Calculated properties

La2Lu2N3F3 (Pm), (001) plane strained biaxially by +2%, remaining dimensions unchanged by DFT (PBEsol) -> calculated direct band gap 1.954 eV
Y2Ni2BiSb (R3m) by GW (G0W0@PBE) -> calculated direct band gap 1.146 eV